First-principles data

1. Sr2Ca4GeO8 (I4/mmm): vdW-DF (remark: doubtful: it includes the strain energy of another functional's geometry) energy of mixing from Ca6GeO8 and Sr6GeO8 in the Fm-3m structure 34.06 meV/atom